Computed values

When the cleavage of SiH₃N(C(CH₃)(NCH(CH₃)₂))(CH(CH₃)₂)* into N,N'-diisopropylacetamidinate (iPr-amd*) and SiH₃* on Ni/Si-terminated NiSi(010) in the b < a < c setting (iPr-amd: N,N'-diisopropylacetamidinate) is calculated with optB88-vdW//rev-vdW-DF2 (remark: not checked against measurements; a lower, chelated state may have been missed; a pose with a barely broken bond is lower), the energy of reaction with all species adsorbed separately is -0.67 eV.